We ran r2SCAN+U on CrLiO4Rb2 (#70) and found that its ΔE_f is -1.99 eV atom⁻¹.